Relaxed structures from a DFT study of these cases:
- the etch step (*Ge)GeBr3 + Br2(g) → *GeBr + GeBr4(g) (Br2 breaking the last Ge-Ge back bond) on Ge(111), with one H on each top Ge atom
- the etch step Br2(g) → Br (on a further Ge) + Br (on a further Ge), with the surface's Ge-Ge and Ge-Ge parted, and Ge-H formed (the first reaction of Br2 near the Ge-Ge back bond of (*Ge)GeBr3) on Ge(111), with one H on each top Ge atom

They can include metastable forms, forms that only their symmetry keeps from distorting, and reference structures, such as a clean host or a free molecule. Many lattices were held, and may come from another functional. Learned potentials proposed many of the starting structures, and made any amorphous part.

A slab (3 Br, 55 Ge and 17 H atoms), relaxed in r2SCAN+rVV10 with the first 27 atoms held:
75
Lattice="11.9997 0 0 -5.9999 10.3921 0 0 0 30" pbc="T T F"
H 0 0 6
H 4 0 6
H 8 0 6
H -2 3.464 6
H 2 3.464 6
H 6 3.464 6
H -4 6.928 6
H 0 6.928 6
H 4 6.928 6
Ge 0 0 7.541
Ge 4 0 7.541
Ge 8 0 7.541
Ge -2 3.464 7.541
Ge 2 3.464 7.541
Ge 6 3.464 7.541
Ge -4 6.928 7.541
Ge 0 6.928 7.541
Ge 4 6.928 7.541
Ge 0 2.309 8.358
Ge 4 2.309 8.358
Ge 8 2.309 8.358
Ge -2 5.773 8.358
Ge 2 5.773 8.358
Ge 6 5.773 8.358
Ge -4 9.237 8.358
Ge 0 9.237 8.358
Ge 4 9.237 8.358
Ge -0.004 2.313 10.797
Ge 3.999 2.313 10.789
Ge 8.003 2.313 10.797
Ge -1.999 5.769 10.796
Ge 1.998 5.775 10.804
Ge 5.999 5.775 10.804
Ge -4.001 9.237 10.789
Ge 0.003 9.237 10.789
Ge 4 9.242 10.804
Ge 2.002 1.154 11.588
Ge 5.999 1.155 11.589
Ge 10 1.156 11.631
Ge 0.002 4.618 11.63
Ge 4 4.62 11.629
Ge 8 4.62 11.625
Ge -1.997 8.083 11.589
Ge 2.003 8.083 11.629
Ge 6 8.083 11.627
Ge 2.011 1.149 14.016
Ge 5.997 1.146 14.016
Ge -1.992 8.088 14.017
Ge 10.007 1.15 14.078
Ge 0.007 4.615 14.078
Ge 4.007 4.583 14.087
Ge 8.007 4.614 14.072
Ge 1.979 8.096 14.086
Ge 6.037 8.094 14.085
Ge -3.959 6.925 14.85
Ge -0.02 6.928 14.85
Ge 4.009 6.924 14.799
Ge -1.995 10.389 14.818
Ge 0.027 0.018 14.851
Ge 7.989 0.02 14.85
Ge 1.996 3.433 14.852
Ge 6.022 3.431 14.85
Ge -1.993 3.46 14.859
H 0.096 0.052 16.393
H 7.924 0.051 16.393
H 2.001 3.355 16.394
H 6.024 3.355 16.392
H -1.993 3.461 16.408
H -3.895 6.962 16.391
H -0.082 6.967 16.392
H -1.993 10.388 16.367
Ge 4.017 6.922 17.26
Br 5.863 5.848 18.172
Br 2.167 5.858 18.177
Br 4.025 9.054 18.18

A slab (5 Br, 55 Ge and 17 H atoms), relaxed in r2SCAN+rVV10 with the first 27 atoms held:
77
Lattice="11.9997 0 0 -5.9999 10.3921 0 0 0 30" pbc="T T F"
H 0 0 6
H 4 0 6
H 8 0 6
H -2 3.464 6
H 2 3.464 6
H 6 3.464 6
H -4 6.928 6
H 0 6.928 6
H 4 6.928 6
Ge 0 0 7.541
Ge 4 0 7.541
Ge 8 0 7.541
Ge -2 3.464 7.541
Ge 2 3.464 7.541
Ge 6 3.464 7.541
Ge -4 6.928 7.541
Ge 0 6.928 7.541
Ge 4 6.928 7.541
Ge 0 2.309 8.358
Ge 4 2.309 8.358
Ge 8 2.309 8.358
Ge -2 5.773 8.358
Ge 2 5.773 8.358
Ge 6 5.773 8.358
Ge -4 9.237 8.358
Ge 0 9.237 8.358
Ge 4 9.237 8.358
Ge -0.003 2.307 10.799
Ge 4.001 2.313 10.796
Ge 8.001 2.307 10.798
Ge -2.005 5.772 10.787
Ge 2.003 5.775 10.806
Ge 5.998 5.776 10.804
Ge -4.008 9.239 10.789
Ge 0.003 9.241 10.79
Ge 4.001 9.239 10.805
Ge 2.005 1.155 11.605
Ge 5.998 1.155 11.611
Ge 9.999 1.154 11.634
Ge -0.001 4.618 11.608
Ge 4.003 4.619 11.643
Ge 8.001 4.617 11.61
Ge -2.001 8.083 11.57
Ge 2 8.084 11.629
Ge 6 8.083 11.637
Ge 2.018 1.139 14.043
Ge 5.992 1.147 14.049
Ge 7.999 4.618 14.048
Ge -2.013 8.081 13.988
Ge 10 1.147 14.083
Ge -0.03 4.633 14.052
Ge 4.021 4.595 14.111
Ge 1.97 8.098 14.086
Ge 6.025 8.1 14.095
Ge 1.975 3.454 14.8
Ge -3.971 6.921 14.847
Ge -0.042 6.937 14.835
Ge 3.995 6.937 14.822
Ge -1.992 10.358 14.828
Ge 0.023 0.024 14.866
Ge 7.984 0.016 14.87
Ge 6.036 3.438 14.865
Ge 9.99 3.461 14.851
H 7.93 0.038 16.411
H 0.094 0.062 16.406
H 1.881 3.435 16.388
H 6.13 3.405 16.399
H -1.999 3.491 16.399
H -3.895 6.943 16.389
H -0.136 6.957 16.374
H -1.981 10.243 16.365
Ge 3.975 6.968 17.281
Br 3.438 2.548 17.505
Br 5.753 5.807 18.205
Br 2.04 6.054 18.18
Br 4.079 9.108 18.176
Br 5.22 1.574 18.707

A slab (5 Br, 55 Ge and 17 H atoms), relaxed in r2SCAN+rVV10 with the first 27 atoms held:
77
Lattice="11.9997 0 0 -5.9999 10.3921 0 0 0 30" pbc="T T F"
H 0 0 6
H 4 0 6
H 8 0 6
H -2 3.464 6
H 2 3.464 6
H 6 3.464 6
H -4 6.928 6
H 0 6.928 6
H 4 6.928 6
Ge 0 0 7.541
Ge 4 0 7.541
Ge 8 0 7.541
Ge -2 3.464 7.541
Ge 2 3.464 7.541
Ge 6 3.464 7.541
Ge -4 6.928 7.541
Ge 0 6.928 7.541
Ge 4 6.928 7.541
Ge 0 2.309 8.358
Ge 4 2.309 8.358
Ge 8 2.309 8.358
Ge -2 5.773 8.358
Ge 2 5.773 8.358
Ge 6 5.773 8.358
Ge -4 9.237 8.358
Ge 0 9.237 8.358
Ge 4 9.237 8.358
Ge 4.147 2.243 10.805
Ge 7.887 2.244 10.8
Ge -0.005 2.284 10.786
Ge -2.036 5.799 10.772
Ge 2.028 5.791 10.804
Ge 5.999 5.777 10.806
Ge -4.003 9.231 10.791
Ge 3.999 9.233 10.807
Ge 0.009 9.361 10.814
Ge 2.062 1.18 11.51
Ge -0.008 4.624 11.493
Ge 9.958 1.171 11.562
Ge 4.011 4.572 11.603
Ge 7.999 4.573 11.558
Ge -1.964 8.115 11.565
Ge 1.976 8.099 11.62
Ge 5.996 8.082 11.648
Ge 6.019 1.143 12.04
Ge 2.053 1.017 13.927
Ge -0.304 4.788 13.883
Ge 9.997 1.144 13.989
Ge 8.019 4.612 13.985
Ge -2.016 8.098 13.995
Ge 4.172 4.631 14.076
Ge 1.999 8.074 14.089
Ge 6.022 8.099 14.115
H 1.087 4.1 14.446
Ge 0.011 0.052 14.816
Ge 9.957 3.42 14.843
Ge -3.97 6.903 14.838
Ge 2.397 3.195 14.895
Ge 4.015 6.925 14.918
Ge -0.045 6.98 14.858
Ge 6.124 3.545 15.044
Ge -2.085 10.289 15.033
Ge 2.169 10.313 15.053
Ge 6.035 1.111 15.296
H 0.09 0.22 16.34
H -1.97 3.496 16.383
H -0.153 6.831 16.386
H -3.915 6.874 16.383
H 6.184 4.071 16.493
H -2.589 10.044 16.477
H 2.649 10.102 16.507
Br 1.939 3.169 17.159
Ge 4.056 6.986 17.417
Br 6.01 1.116 17.719
Br 5.506 8.627 18.179
Br 1.976 7.547 18.264
Br 4.752 5.121 18.584

A slab (5 Br, 55 Ge and 17 H atoms), relaxed in r2SCAN+rVV10 with the first 27 atoms held:
77
Lattice="11.9997 0 0 -5.9999 10.3921 0 0 0 30" pbc="T T F"
H 0 0 6
H 4 0 6
H 8 0 6
H -2 3.464 6
H 2 3.464 6
H 6 3.464 6
H -4 6.928 6
H 0 6.928 6
H 4 6.928 6
Ge 0 0 7.541
Ge 4 0 7.541
Ge 8 0 7.541
Ge -2 3.464 7.541
Ge 2 3.464 7.541
Ge 6 3.464 7.541
Ge -4 6.928 7.541
Ge 0 6.928 7.541
Ge 4 6.928 7.541
Ge 0 2.309 8.358
Ge 4 2.309 8.358
Ge 8 2.309 8.358
Ge -2 5.773 8.358
Ge 2 5.773 8.358
Ge 6 5.773 8.358
Ge -4 9.237 8.358
Ge 0 9.237 8.358
Ge 4 9.237 8.358
Ge -0.005 2.307 10.794
Ge 4.001 2.308 10.792
Ge 8.002 2.307 10.795
Ge -1.998 5.77 10.789
Ge 2 5.768 10.805
Ge 6 5.769 10.804
Ge -3.998 9.234 10.789
Ge 0.008 9.239 10.79
Ge 4.002 9.235 10.804
Ge 2 1.15 11.588
Ge 5.999 1.155 11.605
Ge 9.999 1.15 11.628
Ge -0.001 4.615 11.619
Ge 4.002 4.614 11.636
Ge 8.005 4.616 11.615
Ge -1.99 8.082 11.584
Ge 2.006 8.077 11.629
Ge 6.003 8.078 11.628
Ge 2.001 1.134 14.015
Ge 5.991 1.156 14.038
Ge -1.98 8.092 14.009
Ge 9.999 1.151 14.075
Ge 0.002 4.614 14.062
Ge 4.004 4.564 14.099
Ge 8.013 4.619 14.056
Ge 1.982 8.101 14.089
Ge 6.041 8.085 14.087
Ge 1.977 3.418 14.839
Ge -3.942 6.926 14.836
Ge -0.011 6.923 14.848
Ge 4.007 6.913 14.789
Ge -2.003 10.386 14.822
Ge 0.01 0.008 14.854
Ge 7.981 0.027 14.855
Ge 6.038 3.447 14.86
Ge -1.994 3.462 14.854
H 0.064 0.032 16.399
H 7.918 0.071 16.395
H 1.939 3.33 16.376
H 6.081 3.418 16.401
H -1.998 3.466 16.403
H -0.052 6.948 16.395
H -3.847 6.965 16.374
H -2.022 10.366 16.367
Ge 4.054 6.916 17.26
Br 2.383 5.562 18.236
Br 6.036 6.154 18.178
Br 3.709 9.003 18.214
Br 4.058 2.934 18.542
Br 5.558 1.17 18.722

A slab (5 Br, 55 Ge and 17 H atoms), relaxed in r2SCAN+rVV10 with the first 27 atoms held:
77
Lattice="11.9997 0 0 -5.9999 10.3921 0 0 0 30" pbc="T T F"
H 0 0 6
H 4 0 6
H 8 0 6
H -2 3.464 6
H 2 3.464 6
H 6 3.464 6
H -4 6.928 6
H 0 6.928 6
H 4 6.928 6
Ge 0 0 7.541
Ge 4 0 7.541
Ge 8 0 7.541
Ge -2 3.464 7.541
Ge 2 3.464 7.541
Ge 6 3.464 7.541
Ge -4 6.928 7.541
Ge 0 6.928 7.541
Ge 4 6.928 7.541
Ge 0 2.309 8.358
Ge 4 2.309 8.358
Ge 8 2.309 8.358
Ge -2 5.773 8.358
Ge 2 5.773 8.358
Ge 6 5.773 8.358
Ge -4 9.237 8.358
Ge 0 9.237 8.358
Ge 4 9.237 8.358
Ge -0.001 2.306 10.799
Ge 4.002 2.311 10.794
Ge 8.001 2.308 10.797
Ge -2.003 5.769 10.785
Ge 2.003 5.775 10.805
Ge 6.001 5.774 10.804
Ge -4.004 9.238 10.789
Ge 0.003 9.238 10.79
Ge 4.001 9.238 10.805
Ge 2.007 1.154 11.604
Ge 6 1.153 11.608
Ge 10 1.153 11.633
Ge 0 4.618 11.609
Ge 4.004 4.619 11.638
Ge 8.003 4.617 11.617
Ge -2 8.079 11.57
Ge 2.002 8.083 11.63
Ge 6 8.082 11.635
Ge 2.027 1.14 14.041
Ge 6 1.146 14.043
Ge -2.01 8.087 13.988
Ge 10.005 1.151 14.081
Ge -0.031 4.639 14.055
Ge 4.029 4.596 14.105
Ge 8.001 4.62 14.058
Ge 1.974 8.097 14.088
Ge 6.03 8.103 14.095
Ge 1.98 3.46 14.784
Ge -3.968 6.926 14.847
Ge -0.041 6.944 14.838
Ge 4.003 6.936 14.818
Ge -1.982 10.364 14.832
Ge 0.029 0.03 14.862
Ge 7.993 0.016 14.867
Ge 6.039 3.433 14.869
Ge 9.994 3.462 14.856
H 7.941 0.038 16.41
H 0.106 0.072 16.401
H 1.888 3.449 16.374
H 6.118 3.383 16.405
H -1.995 3.477 16.404
H -3.897 6.955 16.39
H -0.13 6.975 16.377
H -1.962 10.254 16.369
Ge 4.001 6.952 17.278
Br 3.369 2.554 17.515
Br 5.761 5.762 18.2
Br 2.053 6.077 18.183
Br 4.162 9.089 18.168
Br 5.059 1.575 18.844

A slab (5 Br, 55 Ge and 17 H atoms), relaxed in r2SCAN+rVV10 with the first 27 atoms held:
77
Lattice="11.9997 0 0 -5.9999 10.3921 0 0 0 30" pbc="T T F"
H 0 0 6
H 4 0 6
H 8 0 6
H -2 3.464 6
H 2 3.464 6
H 6 3.464 6
H -4 6.928 6
H 0 6.928 6
H 4 6.928 6
Ge 0 0 7.541
Ge 4 0 7.541
Ge 8 0 7.541
Ge -2 3.464 7.541
Ge 2 3.464 7.541
Ge 6 3.464 7.541
Ge -4 6.928 7.541
Ge 0 6.928 7.541
Ge 4 6.928 7.541
Ge 0 2.309 8.358
Ge 4 2.309 8.358
Ge 8 2.309 8.358
Ge -2 5.773 8.358
Ge 2 5.773 8.358
Ge 6 5.773 8.358
Ge -4 9.237 8.358
Ge 0 9.237 8.358
Ge 4 9.237 8.358
Ge -0.006 2.309 10.797
Ge 3.999 2.308 10.789
Ge 8 2.31 10.796
Ge -2.002 5.767 10.796
Ge 1.996 5.769 10.803
Ge 5.999 5.77 10.803
Ge -4.004 9.233 10.789
Ge 0.002 9.234 10.788
Ge 3.998 9.236 10.803
Ge 2.001 1.151 11.59
Ge 5.999 1.151 11.591
Ge 9.998 1.152 11.626
Ge -0.002 4.614 11.63
Ge 3.999 4.615 11.624
Ge 7.999 4.617 11.629
Ge -1.999 8.081 11.588
Ge 2.001 8.078 11.624
Ge 5.999 8.079 11.626
Ge 2.008 1.149 14.019
Ge 5.997 1.15 14.019
Ge -1.993 8.091 14.016
Ge 10.002 1.152 14.072
Ge 0.002 4.616 14.077
Ge 4.001 4.579 14.081
Ge 8.004 4.618 14.076
Ge 1.976 8.097 14.081
Ge 6.037 8.095 14.083
Ge 0.019 0.019 14.847
Ge 4.004 -0.001 14.82
Ge 7.987 0.02 14.849
Ge -0.022 6.929 14.849
Ge 4.006 6.924 14.78
Ge 1.99 3.433 14.853
Ge 6.017 3.436 14.851
Ge -1.997 3.46 14.86
Ge -3.959 6.929 14.853
H 7.928 0.049 16.392
H 0.088 0.054 16.389
H 2.001 3.36 16.395
H 6.015 3.358 16.392
H -1.993 3.457 16.409
H -3.893 6.971 16.395
H -0.08 6.973 16.391
H -1.992 10.388 16.368
Ge 4.011 6.898 17.237
Br 5.864 5.851 18.147
Br 2.163 5.865 18.17
Br 4.025 9.06 18.152
Br 4.097 8.007 21.087
Br 4.16 7.172 23.242

A slab (5 Br, 55 Ge and 17 H atoms), relaxed in r2SCAN+rVV10 with the first 27 atoms held:
77
Lattice="11.9997 0 0 -5.9999 10.3921 0 0 0 30" pbc="T T F"
H 0 0 6
H 4 0 6
H 8 0 6
H -2 3.464 6
H 2 3.464 6
H 6 3.464 6
H -4 6.928 6
H 0 6.928 6
H 4 6.928 6
Ge 0 0 7.541
Ge 4 0 7.541
Ge 8 0 7.541
Ge -2 3.464 7.541
Ge 2 3.464 7.541
Ge 6 3.464 7.541
Ge -4 6.928 7.541
Ge 0 6.928 7.541
Ge 4 6.928 7.541
Ge 0 2.309 8.358
Ge 4 2.309 8.358
Ge 8 2.309 8.358
Ge -2 5.773 8.358
Ge 2 5.773 8.358
Ge 6 5.773 8.358
Ge -4 9.237 8.358
Ge 0 9.237 8.358
Ge 4 9.237 8.358
Ge -0.003 2.311 10.797
Ge 4.001 2.311 10.789
Ge 8.005 2.309 10.795
Ge -1.996 5.77 10.794
Ge 2 5.771 10.804
Ge 6.001 5.772 10.804
Ge -4.003 9.238 10.789
Ge 0 9.235 10.788
Ge 4 9.239 10.804
Ge 2.003 1.155 11.591
Ge 6.002 1.151 11.589
Ge 10.003 1.153 11.633
Ge 0.003 4.616 11.632
Ge 4.002 4.617 11.631
Ge 8.006 4.618 11.617
Ge -2.002 8.083 11.59
Ge 2.001 8.081 11.624
Ge 6 8.08 11.629
Ge 2.017 1.149 14.019
Ge 6 1.143 14.015
Ge -1.999 8.095 14.018
Ge 10.008 1.15 14.082
Ge 0.012 4.613 14.08
Ge 4.012 4.568 14.09
Ge 8.014 4.616 14.058
Ge 1.972 8.096 14.082
Ge 6.036 8.097 14.089
Ge 4.009 0.001 14.828
Ge 6.039 3.429 14.837
Ge -0.029 6.929 14.843
Ge 4.005 6.916 14.776
Ge 0.032 0.023 14.855
Ge 7.99 0.018 14.853
Ge 1.999 3.428 14.865
Ge -1.991 3.462 14.857
Ge -3.963 6.921 14.85
H 7.921 0.045 16.396
H 0.112 0.062 16.396
H 6.072 3.35 16.375
H 2.008 3.354 16.407
H -2 3.466 16.405
H -3.914 6.944 16.395
H -0.096 6.976 16.383
H -1.991 10.391 16.374
Ge 3.953 6.922 17.239
Br 5.754 5.735 18.198
Br 2.055 5.964 18.156
Br 4.092 9.035 18.181
Br 4.459 3.001 18.782
Br 3.464 0.959 19.267
